Calculated properties

Compound  Symmetry  System  Method  Remark  Result  measured
orthorhombic C12H8O4S4  C222_1, no. 20  ε_biax = +1.2% in the (001) plane  BLYP+D3  doubtful  hole eff. mass (directional harmonic avg.) 9.107 mₑ  -
cubic H6 K1 Mn1 Na1  F-43m, no. 216  -  rSCAN  doubtful  hole eff. mass (directional harmonic avg.) 1.893 mₑ  -
CsNa2NbO4  I-42m  -  GGA-PBEsol  doubtful  hole eff. mass (directional harmonic avg.) 2.352 mₑ  -
KLiCdO2  C2/m  -  r2SCAN+rVV10  doubtful  hole eff. mass (directional harmonic avg.) 2.302 mₑ  -
tetragonal Mg1 Mn1 Se2  P-4m2, no. 115  -  LDA  -  hole eff. mass (directional harmonic avg.) 0.333 mₑ; highest spin magnetic moment among all atomic sites 4.138 μB; MAE (positive for easy axis) 0.031 meV/atom; K_u 0.196 MJ/m³; orbital contribution to the magnetic moment of the most magnetic element 0.017 μB  -
MnTiF6  Fm-3m  -  LDA  -  hole eff. mass (directional harmonic avg.) 1.407 mₑ; highest spin magnetic moment among all atomic sites 4.403 μB  -
brownmillerite Sr2In2O5  -  ε_biax = +0.8% in the (100) plane  GGA-PBEsol  doubtful  hole eff. mass (directional harmonic avg.) 0.765 mₑ  -
wurtzite CdSe  -  +1.2% [1-100] uniaxial strain  r²SCAN  -  hole eff. mass (directional harmonic avg.) 0.285 mₑ; elastic strain energy 0.549 meV/atom; uniaxial normal stress (compression negative) 0.515 GPa  unstrained CdSe (P63mc): hole mass = 0.6 m_e (density-of-states)
monoclinic Ga1 N8 Sc1 Y6  P2/m, no. 10  -  WC  doubtful: the gap is so narrow that the bands may be inverted  hole eff. mass (directional harmonic avg.) 0.368 mₑ  -
tetragonal Al2 Ba1 O6 Ti1  P4/mmm, no. 123  -  r²SCAN  -  hole eff. mass (directional harmonic avg.) 1.893 mₑ  -
K5HF4  R-3m  -  GGA-PBEsol  -  hole eff. mass (directional harmonic avg.) 4.029 mₑ  -
Cs2CeI6  Fm-3m  -  LDA+U  doubtful  hole eff. mass (directional harmonic avg.) 0.855 mₑ  -